compound, symmetry, system, functional, remark, result
alpha-Al2O3, R-3c, "Mg on Al's site, charge +1, spin 1, about C1 symmetry, nucleus: Mg with 6 O at 1.94 to 2.36 Å, part of the defect, 2.36 Å from the atom with the most spin", r²SCAN on HSE06 geometries, -, e²qQ/h for ²⁵Mg 11.0 MHz; spin-up minus spin-down electron count in the atom's Voronoi cell 0.005 electrons
amorphous Si3N4 with surface densities of 4.3 NH2 and 4.3 NH per nm², -, "iodoethane adsorbed, A = 1.16 nm² per cell", transition-state theory on rev-vdW-DF2//r²SCAN+rVV10, not checked against measurements; one patch of a glass that a learned potential made; the slab has a lower form, activation energy of non-dissociative desorption at 250 °C (Arrhenius) 0.42 eV; log10 of the rate coefficient for molecular desorption in s⁻¹ at 150 °C 11.4; log10 of the rate coefficient for molecular desorption in s⁻¹ at 250 °C 12.4; log10 of the rate coefficient for molecular desorption in s⁻¹ at 350 °C 13.0
(0001)-oriented wurtzite Al0.67Sc0.33N between shorted (111)-oriented aluminum electrodes, -, "8 cation planes thick, ordered alloy with zigzag chains of the rarer cation, fcc Al strained to fit the film, abrupt single-domain model, with 1/3 H added for each outermost cation at its top interface, polarized away from the top interface", r²SCAN+rVV10, not checked against measurements; an electrode reconstructed, P_z(film center)/P_z(bulk) 101 %
dissociation of adsorbed HCOOH into adsorbed HCOO and H on Mo(110) with 1.7 preadsorbed ethylbenzene molecules per nm², -, "1.75 nm² cell, PhEt: ethylbenzene", harmonic transition-state theory on rev-vdW-DF2, this method missed its lab check on clean surfaces' barriers; the search may have missed a lower arrangement of the layer, "200 °C forward rate constant, log10(k/s⁻¹) 8.8; 300 °C forward rate constant, log10(k/s⁻¹) 9.5; 400 °C forward rate constant, log10(k/s⁻¹) 10.1; log10 of the reverse rate constant in s⁻¹ at 300 °C, per site at unit coverages -2.2"
"amorphous mixed oxide of indium, gallium and zinc in the atomic proportions 1:1:2", -, "Zn atom (bonded to 5 O; to 4 O without the defect; 2.49 Å from the defect) at interstitial H (charge +1; as a hydroxyl; nearest metals Ga at 2.4 Å, Zn at 2.5 Å, Zn at 2.6 Å, Zn at 2.8 Å and Ga at 2.9 Å)", LAK on r²SCAN geometries, such values missed their lab check; a learned potential made the glass, electric quadrupole interaction constant C_Q(⁶⁷Zn) -25.9 MHz
the gas-phase ion-pair formation e⁻ + Hf(NMe2)(OH) → Hf(NMe2)⁺ + OH⁻ + e⁻, -, -, B2GP-PLYP-D3(BJ)//ωB97X-D3(BJ), not checked against measurements, thermodynamic energy threshold E_thr at 0 K 9.75 eV
aqueous [Ni(C4H13N3)(H2O)3]²⁺, -, "octahedral, triplet, ligand bound by 3 amine N; ligand, in any protonation state: diethylenetriamine", ωB97M-V/SMD//B3LYP-D4 with no outer waters, -, net atomic charge of nickel from intrinsic atomic orbitals 1.32 e; intrinsic atomic orbital charge on the diethylenetriamine ligand 0.43 e; average intrinsic atomic orbital (IAO) charge per coordinated water molecule 0.08 e; IAO charge on the most positive H 0.432 e; unpaired spin population on the Ni atom 1.72
the reaction chain-C6* → CCCC* + C2* on Si-terminated tetragonal MoSi2(112), -, chain-C6: a chain of bare carbon atoms, r²SCAN+rVV10//rev-vdW-DF2, the same calculation in rev-vdW-DF2 missed its lab check, E_a from the adsorbed reactant 2.48 eV
CH3CH2CH2C adsorbed on the Ir(111) surface, -, -, rev-vdW-DF2, this method missed its lab check, reaction energy of formation from gaseous CH4 and gaseous H2 1.76 eV
densified a-SiO2, -, "one HCl molecule, at one supercell's bottleneck, ringed by 8 Si and 8 O atoms and centred 1.77 Å from the nearest atom of the empty host, with a closest H–O contact of 1.71 Å", transition-state theory on r²SCAN+rVV10, "not checked against measurements; the glass is a bond-switching model; for the intact gas, which may also react with the glass; uncertain by an order of magnitude or more; a real film may be far more permeable", "log10(P in mol/m/s/Pa) for the given cell, dilute-gas regime, 25 °C -50.2; log10(P in mol/m/s/Pa) for the given cell, dilute-gas regime, 200 °C -37.5; log10(P in mol/m/s/Pa) for the given cell, dilute-gas regime, 400 °C -31.1; log10(P in mol/m/s/Pa) for the given cell, dilute-gas regime, 900 °C -24.4"
adsorbed O2 on a bare monoclinic HfO2 (-111) surface, -, "molecular adsorption, coverage 0.76 nm⁻²", rev-vdW-DF2//r²SCAN+rVV10, not checked against measurements, adsorption energy (negative if bound) -0.21 eV
Ru(0001) with a quarter monolayer of atomic oxygen adsorbed at hcp hollows in a (2×2) arrangement, -, "reacted Br2 (split into 2 × Br (on Ru)), adsorbate coverage of 0.99 per nm²", r²SCAN on r²SCAN+rVV10 geometries, other products may be lower, post-adsorption work function φ 4.99 eV
AlTiN2, "I41/amd, No. 141", "interstitial W (W_i), chemically ordered alloy", r²SCAN, not checked against measurements; it pushes an atom of Al off its site, solution energy of W relative to bulk W 10.84 eV
gas-phase dissociative ionization e⁻ + AlMe2 → AlMe + CH3⁺ + 2 e⁻, -, -, r²SCAN-D4//ωB97X-D3(BJ), not checked against measurements, thermodynamic energy threshold E_thr at 0 K 12.15 eV
O vacancy near an interface of the Hf0.5Zr0.5O2/SiO2/Si(001) stack, -, "within the amorphous SiO2 layer adjoining the upper (001) silicon surface, at a distance of 2.2 Å from interface 1, 2 Si in the site's first shell", TASK, one site in one model; shallow levels aren't counted, charge state stable for all Fermi levels in the Si band gap 0.00 e
bixbyite In2O3, Ia-3, "vacancy of In next to interstitial H, charge -1, spin 1/2, on the In site with 6 O at a mean 2.19 Å, about C1 symmetry, nucleus: H with 1 O at 0.98 Å, part of the defect, 3.6 Å from the atom with the most spin", r²SCAN on HSE06 geometries, this charge is never the stable one, A_iso(¹H) 0.03 MHz; ¹H anisotropic hyperfine constant b (A∥ = a + 2b) 1.48 MHz; spin-up minus spin-down electron count in the atom's Voronoi cell -0.001 electrons
Cl substituting for Ti at the coincidence interface of C54 TiSi2(001) with bcc Ta(110), -, "solute areal density 1/(1.18 nm²), lattice-matched with 6:15 surface cells at a relative rotation of 10.7°, Ta lattice strained 1.6% and 0.2%, lattice parameters ordered a < b < c", PBEsol, "the same calculation in r2SCAN missed its lab check; an idealized interface, with no sites tried inside the Ta; the conductor would break within itself first", "free-surface minus interface segregation energy per solute atom (Rice-Wang, negative = embrittling), with the solute on the TiSi2 fracture surface -2.02 eV"
gaseous IrHCl2⁺, -, "quartet, cation of: dichlorohydridoiridium", ωB97X-D3(BJ), -, Ir partial atomic charge (Hirshfeld) 0.65 e; H partial atomic charge (Hirshfeld) 0.10 e; Hirshfeld charge q(Cl) per atom 0.12 e; Ir Hirshfeld spin population 2.05; H Hirshfeld spin population -0.01; per-atom Cl Hirshfeld spin population 0.48
GaN (gallium nitride), -, "interstitial Na (Na_i), most stable configuration on the diffusion path", PBEsol, not checked against measurements, "P_min (q = +1, E_F at VBM), lowest principal value of the elastic dipole tensor P_ij (P > 0 for expansion) 8.2 eV; median eigenvalue of P_ij for q = +1 and E_F = E_v (positive = lattice expansion) 15.4 eV; maximum eigenvalue of the elastic dipole tensor P_ij for q = +1 and E_F = E_VBM (positive = expansive) 15.4 eV"
clean Cu(111) surface, -, "reaction SiH2I2 → SiHI2* + H*, A = 0.88 nm² per cell", r²SCAN+rVV10, this method missed its lab check on barriers, ΔE_TS (vs. separated reactants) -1.25 eV
gas-phase reaction InH3(OH2) → InH3 + H2O, -, -, a collision-limit estimate on ωB97M(2)//PBE0-D3(BJ), not checked against measurements, "log10(k∞,max/s⁻¹) at 200 °C 10.5; log10(k∞,max/s⁻¹) at 300 °C 11.3; log10(k∞,max/s⁻¹) at 400 °C 11.8"
an isolated pair of neutral Xe and Lu atoms, -, "lowest electronic state found, spin-unrestricted", scalar-relativistic PBE0, unlike r2SCAN's, number of spin-up minus spin-down electrons with the atoms 0.4 Å apart 3
Ga-doped monoclinic Hf0.5Zr0.5O2 (P21/c) with Ga on 6.25% of cation sites and charge-compensating vacancies on 1.56% of O sites, -, "lattice-matched to the polar phase's (001) plane under -3% biaxial strain, own minimum-energy orientation, cation disorder from a single Hf15Zr15Ga2O63 SQS", PBEsol, not checked against measurements, shortest edge length of the pseudo-cubic unit cell 4.872 Å; median of the three pseudocubic lattice parameters 5.078 Å; longest pseudocubic lattice parameter 5.399 Å
melt-quenched amorphous InGaZnO4 (quench rate 3 K/ps), -, "In atom (bonded to 5 O; 3.74 Å from the defect) at an O vacancy (charge 0; the missing O was bonded to 1 In, 1 Ga and 2 Zn; nearest metals Ga at 1.5 Å, Zn at 1.5 Å, In at 2.2 Å, Zn at 2.5 Å and Zn at 3.6 Å)", r²SCAN, not checked against measurements; a learned potential made the glass; with the core hole its sign may differ, initial-state In 1s core-level binding energy shift relative to the In average in the defect-free film -0.04 eV; initial-state In 1s core-level binding energy shift relative to the same atom in the defect-free structure -0.07 eV
transition state for the gas-phase addition reaction RuO4 + SiH2Cl2 → RuO3(SiH2ClO)Cl, -, reaction path with spin multiplicity 1, ωB97X-D3(BJ), -, imaginary frequency magnitude 156 cm⁻¹; sum of Hirshfeld atomic charges Σq over the fragment from reactant 1 0.19 e
4H-silicon carbide, -, "N incorporated on the C sublattice paired with interstitial F (N_C–F_i), 4H polytype, charge +1, spin 1/2, on the quasi-cubic site of C, about Cs symmetry, nucleus: Si with 4 C at 1.87 to 1.91 Å, 2.44 Å from the atom with the most spin", r²SCAN on HSE06 geometries, this charge is never the stable one; the isotropic part lacks core polarization, A_iso(²⁹Si) -19.3 MHz; anisotropic ²⁹Si hyperfine constant b (A∥ = a + 2b) -0.32 MHz
an O vacancy near the interface of Al2O3 on GaN(0001), -, "4.7 Å into the amorphous Al2O3 from interface 2, the N face, (000-1), of GaN against Al2O3, at a site bonded to 3 Al", HSE06, one site in one model, "net spin magnetic moment in charge state +2 0.00 Bohr magnetons; shortest Al···Al separation across the vacancy, charge state +2 3.31 Å"
the reaction CH3CH* → CH3C* + H* on N/Ti-terminated TiN(100), -, -, harmonic transition-state theory on optB88-vdW//rev-vdW-DF2, the same calculation in rev-vdW-DF2 missed its lab check on barriers, "200 °C forward rate constant, log10(k/s⁻¹) 4.1; 300 °C forward rate constant, log10(k/s⁻¹) 5.7; 400 °C forward rate constant, log10(k/s⁻¹) 6.9; log10 of the reverse rate constant in s⁻¹ at 300 °C, per site at unit coverages 10.4"
wurtzite AlN doped with 16.7% In on the cation sites, -, "(0001)-oriented film at +2% epitaxial strain, biaxial, one Al40In8N48 special quasirandom structure, uniform switching through the hexagonal layered (h-BN-type) phase", HSE06 on r²SCAN+rVV10 geometries, -, calculated E_gap (at the transition state) 3.56 eV
gaseous CH2tBu, -, name: neopentyl radical, ωB97M-V//ωB97X-D3(BJ), -, proportion of C 2p character in the extra electron's orbital in the optimised anion structure 85 %; proportion of C 2s character in the extra electron's orbital in the optimised anion structure 10 %; root-mean-square orbital radius r_rms of the excess electron (relaxed anion) 1.7 Å
Si (silicon), -, "interstitial Y (Y_i), total spin moment of 2 μB in the +1 charge state and 3 μB in the 0 charge state", DD-r²SCAN, the spin is unsure; such values missed their lab check, "lattice relaxation energy in charge state +1, starting from the relaxed structure of charge state 0 0.06 eV; S (q = +1, from the q = 0 geometry) 2.2; effective vibrational quantum ħΩ at charge +1 along the generalized coordinate Q between charge states +1 and 0 28 meV; lattice relaxation energy in charge state 0, starting from the relaxed structure of charge state +1 0.05 eV; S (q = 0, from the q = +1 geometry) 2.0; effective vibrational quantum ħΩ at charge 0 along the generalized coordinate Q between charge states +1 and 0 27 meV"
clean W(100) surface, -, "one impact of a neutral 8 eV He atom, incident along the normal, on a line that passes 1.46 Å from W at the top and 1.59 Å from W at the top, slab at 0 K, at the moment of the greatest force on the projectile", PBEsol on r²SCAN geometries, "not checked against measurements; one trajectory, not a mean", E_pot relative to the resting slab plus the isolated projectile 5.95 eV